We ran PBE+D3 on Mg4CaBaAs4 [P2/m, No. 10] and found that its cell volume per atom is 25 Å³ per atom.
We ran PBEsol on TiZr2Hf2N5 [R-3m, No. 166] and found that its enthalpy of formation is -1.9 eV atom⁻¹.
When Ba2TiSnO6 [P4/mmm] (at 5 GPa) is calculated with PET-OMAD-S (machine-learned potential), the cell volume per atom is 13 Å³ per atom.
When Zn4SSe2Te [Cm, No. 8] is calculated with Stillinger-Weber (force field), the lowest zone-centre optic mode frequency (negative when imaginary) is 78.77 1/cm.
When Li3PO4 (lithium orthophosphate) [Pnma, No. 62] is calculated with LDA (remark: doubtful: it includes the strain energy of another functional's geometry), the enthalpy of formation is -2.6 eV atom⁻¹. Measurements on Li3PO4 (phase not stated) find a formation enthalpy of -2095.8 kJ/mol (298.15 K).
We ran MACE-MPA-0 (machine-learned potential) on NbTaNa2O6 [Fm-3m, No. 225] and found that its cell volume per atom is 13 Å³ per atom.
We ran PBEsol on PdPtCo2 [Pmmm, No. 47] and found that its magnetization M is 1.1 μ_B/atom.
We ran PBEsol on Sb3AsSe3 [R3m, No. 160] and found that its lowest zone-centre optic mode frequency (negative when imaginary) is 36.48 1/cm.